DFT results

Cl on O's site in amorphous InGaZnO4 (cooled at 270 K/ps), at an O site originally bonded to Ga at 1.87 Å, Zn at 2.03 Å, Zn at 2.05 Å, In at 2.26 Å by HISS (remark: a learned potential made the glass; not checked against measurements; one site in one model; includes a lasting rearrangement of the glass) -> charge-state transition level (+/-) under the CBM -0.03 eV